DFT results

* Sr2Ru2Rh3B4 (#69): DFT-r2SCAN (remark: metallic, and in good metals electrons carry most of the heat) bulk over shear modulus 1.98, longitudinal sound speed 5.77 km/s, transverse sound speed 3.17 km/s, mean sound speed 3.54 km/s, Debye temperature 433 K, minimum lattice thermal conductivity 1.1 W/(m K)